Computed values

CuAuAg4 (space group C2/m) by HSE06 hybrid DFT → average DOS within approximately ±0.4 eV of the Fermi level 0.225 states/eV per atom
Ba3W2N6 (space group I4/mmm) by OFR2 → average DOS within approximately ±0.4 eV of the Fermi level 0.138 states/eV per atom
ordered NbSe0.5S1.5 (space group P-3m1) by DFT-LDA → average DOS within approximately ±0.4 eV of the Fermi level 0.540 states/eV per atom
Ba2Au4ZnGaIn2 (space group C222) by vdW-DF3-opt1 → average DOS within approximately ±0.4 eV of the Fermi level 0.548 states/eV per atom
Ba2Ca8ZnCd (space group I4/mmm) by r2SCAN meta-GGA → average DOS within approximately ±0.4 eV of the Fermi level 1.072 states/eV per atom, max. Γ phonon freq. (computed cell) 170.4 cm-1, mixing enthalpy with respect to P4/mmm BaCa4Zn and P4/mmm BaCa4Cd 2.777 meV atom⁻¹
La6InAgZn4 (space group I4/mmm), uniaxially strained by -1.2% along [001] by GGA-PBEsol → average DOS within approximately ±0.4 eV of the Fermi level 0.957 states/eV per atom, E_strained − E_unstrained 0.351 meV atom⁻¹, uniaxial stress (+ tensile, − compressive) -0.363 GPa
BaSrCuO2Se (space group I4/mmm) by HSEsol → average DOS within approximately ±0.4 eV of the Fermi level 0.198 states/eV per atom
HfCu (space group Cmme) by r2SCAN meta-GGA → average DOS within approximately ±0.4 eV of the Fermi level 0.505 states/eV per atom
Mg3Al (space group Fmmm) by GGA-PBEsol → average DOS within approximately ±0.4 eV of the Fermi level 0.422 states/eV per atom, max. Γ phonon freq. (computed cell) 281.5 cm-1
CoAs (space group Pnma) by optB88-vdW → average DOS within approximately ±0.4 eV of the Fermi level 0.658 states/eV per atom
V9Ti2Re (space group Cmmm), +3% isotropic strain within the (010) plane by r2SCAN meta-GGA → average DOS within approximately ±0.4 eV of the Fermi level 1.463 states/eV per atom, E_strained − E_unstrained 14.00 meV atom⁻¹, average of the two in-plane principal stresses (tension taken as positive) 4.832 GPa
In3SnGe2Sb3 (space group R3) by GGA-PBEsol → average DOS within approximately ±0.4 eV of the Fermi level 0.377 states/eV per atom, shear modulus (VRH average) 19.48 GPa, Hill Young's modulus E_H 51.09 GPa, max. Γ phonon freq. (computed cell) 156.4 cm-1, mixing enthalpy with respect to P3m1 InSnSb and P3m1 InGeSb 6.728 meV atom⁻¹, Hill-averaged Poisson ratio 0.312
TaNbPt2Pd8 (space group C2/m) by HSE06 hybrid DFT → average DOS within approximately ±0.4 eV of the Fermi level 0.418 states/eV per atom, max. Γ phonon freq. (computed cell) 215.5 cm-1, mixing enthalpy with respect to Cmmm NbPtPd4 and Cmmm TaPtPd4 0.007 meV atom⁻¹
Co6Zn3Si2Ge (space group Cmmm) by r2SCAN meta-GGA → average DOS within approximately ±0.4 eV of the Fermi level 0.539 states/eV per atom, max. Γ phonon freq. (computed cell) 377.8 cm-1, mixing enthalpy with respect to P4/mmm Co2ZnSi and P4/mmm Co2ZnGe 10.78 meV atom⁻¹
MgMoSe4 (space group C2/c), (010) in-plane biaxial strain of +3%, no out-of-plane cell relaxation by rVV10 → average DOS within approximately ±0.4 eV of the Fermi level 0.350 states/eV per atom, E_strained − E_unstrained 11.79 meV atom⁻¹, average of the two in-plane principal stresses (tension taken as positive) 2.334 GPa
NbMo2W (space group Ama2) by vdW-DF3-opt1 → average DOS within approximately ±0.4 eV of the Fermi level 0.760 states/eV per atom
SrNi2Si2N (space group Fmmm) by rVV10 → average DOS within approximately ±0.4 eV of the Fermi level 0.357 states/eV per atom
YScSeS (space group Cm) by r²SCAN+rVV10 → average DOS within approximately ±0.4 eV of the Fermi level 0.297 states/eV per atom, mixing enthalpy with respect to R3m Sc2SeS and R3m Y2SeS 18.11 meV atom⁻¹
BaSrMg4In2Ga2 (space group Amm2) by GGA-PBEsol → average DOS within approximately ±0.4 eV of the Fermi level 0.518 states/eV per atom, shear modulus (VRH average) 26.18 GPa, Hill Young's modulus E_H 64.51 GPa, max. Γ phonon freq. (computed cell) 235.4 cm-1, mixing enthalpy with respect to I4mm BaMg2InGa and I4mm SrMg2InGa 2.265 meV atom⁻¹, Hill-averaged Poisson ratio 0.232
CoCN2 (space group P63/mmc) by DFT-LDA → average DOS within approximately ±0.4 eV of the Fermi level 0.451 states/eV per atom
GeSi11C2 (space group R3m), -2.4% uniaxial strain along [0001] by GGA-PBEsol → average DOS within approximately ±0.4 eV of the Fermi level 0.118 states/eV per atom, E_strained − E_unstrained 6.904 meV atom⁻¹, uniaxial stress (+ tensile, − compressive) -5.302 GPa
HfAgZn2 (space group Immm) by SOGGA → average DOS within approximately ±0.4 eV of the Fermi level 0.399 states/eV per atom
IrNi2InC (space group P4/mmm) by DFT-LDA → average DOS within approximately ±0.4 eV of the Fermi level 0.505 states/eV per atom
Zr5VNb6 (space group Imm2) by r2SCAN meta-GGA → average DOS within approximately ±0.4 eV of the Fermi level 1.395 states/eV per atom, mixing enthalpy with respect to Fd-3m VNb and Fd-3m ZrNb 3.023 meV atom⁻¹